{"compound": "amorphous 40.2Al2O3·20.5Lu2O3·29.1HfO2·10.3Sc2O3", "method": "r2SCAN+rVV10", "remark": "a learned potential made the glass", "density [g/cm³]": 6.247, "Young's modulus [GPa]": 142.662, "mean coordination of the cations": 5.498, "mean bond length [Å]": 2.038, "formation energy [eV/atom]": -3.524}
{"compound": "amorphous Sb52S48", "method": "r2SCAN with HSE06's shift", "remark": "a learned potential made the glass", "refractive index at 1550 nm": 3.621}
{"compound": "amorphous Ge25As17Te14Se44", "method": "r2SCAN+rVV10", "remark": "a learned potential made the glass", "density [g/cm³]": 4.56}
{"compound": "amorphous Si26Ge24Te26Se24", "method": "r2SCAN with HSE06's shift", "remark": "a learned potential made the glass; this method failed a lab check: Tauc gap, between like materials", "calculated Tauc gap [eV]": 1.086}
{"compound": "amorphous ZrSiO4", "system": "interstitial B, mean over sites", "method": "HSE06", "remark": "this method missed its lab check; a learned potential made the glass", "vertical level above valence band (charge +2 to +3) [eV]": 1.97, "vertical level below conduction band (charge +2 to +3) [eV]": 3.64, "vertical level above valence band (charge +1 to +2) [eV]": 0.12, "vertical level below conduction band (charge +1 to +2) [eV]": 5.46}
{"compound": "amorphous Al52Si48 oxide", "method": "r2SCAN+rVV10", "remark": "a learned potential made the glass", "density [g/cm³]": 2.641, "Young's modulus [GPa]": 93.564, "mean coordination of the cations": 4.183, "mean bond length [Å]": 1.717, "formation energy [eV/atom]": -3.045}
{"compound": "amorphous La0.51Al0.34Zr0.15O1.225N0.233", "method": "r2SCAN+rVV10", "remark": "a learned potential made the glass", "mean Born charge (Al) [e]": 2.66, "mean Born charge (La) [e]": 4.05, "mean Born charge (N) [e]": -2.85, "mean Born charge (O) [e]": -2.41, "mean Born charge (Zr) [e]": 4.35}
{"compound": "amorphous Ge35Sb15S50", "method": "r2SCAN+rVV10", "remark": "a learned potential made the glass", "density [g/cm³]": 3.84}
{"compound": "amorphous (ZnO)0.75(In2O3)0.25", "method": "r2SCAN+rVV10", "remark": "a learned potential made the glass", "harmonic heat capacity (500 K) [J/(g K)]": 0.483, "harmonic heat capacity (600 K) [J/(g K)]": 0.495}
{"compound": "amorphous Ge16Te34S50", "method": "r2SCAN+rVV10", "remark": "a learned potential made the glass", "mean Born charge (Ge) [e]": 2.81, "mean Born charge (S) [e]": -1.44, "mean Born charge (Te) [e]": 0.76}
{"compound": "amorphous 40.8Al2O3·59.2SiO2", "method": "r2SCAN+rVV10", "remark": "a learned potential made the glass", "electronic dielectric constant": 2.53, "static dielectric constant": 6.30}
{"compound": "amorphous 30.5PbO·17.9ZnO·5.3La2O3·46.3TeO2", "method": "r2SCAN+rVV10", "remark": "a learned potential made the glass; this method failed its lab check; its conductivities tend to be low", "Allen-Feldman thermal conductivity (600 K) [W/(m K)]": 0.455}